Calculated properties

r2SCAN on HSE06 geometries predicts that fluorine replacing oxygen neighboring silicon replacing hafnium in m-hafnium(IV) oxide (charge 0, spin 1/2, on the O site with 3 Hf at a mean 2.08 Å, about C1 symmetry, nucleus: O with 1 Si at 1.68 Å and 2 Hf at 2.10 to 2.18 Å, 1.68 Å from the atom with the most spin) (remark: in a test radical the isotropic part was over 25% off the all-electron value) has an isotropic ¹⁷O hyperfine constant A_iso of -47.7 MHz and a ¹⁷O anisotropic hfi parameter (A∥ − a)/2 of -7.74 MHz.